First-principles data

Crystal	System	Functional	Remark	Local s spin magnetization inside the PAW sphere [electrons]	p-projected spin density integrated over the atomic PAW sphere [electrons]
a-InGaZnO4 at a low density of 5.24 g/cm³	O atom (neighbours Ga at 1.79 Å (which has 4 O), Ga at 1.92 Å (5 O), In at 2.23 Å (4 O); 3.41 Å from the defect) at an O vacancy with one H 3.9 Å away (charge 0; as H on metal; the missing O was bonded to 1 In, 2 Ga and 1 Zn; the metals nearest to the vacant site are In at 2.0 Å, Zn at 2.3 Å, Zn at 2.4 Å, In at 2.6 Å and Zn at 3.5 Å)	HSE06 on r²SCAN geometries	a learned potential made the glass; it may ionize in a larger cell; this form is never the stable one in HSE06	0.005	0.034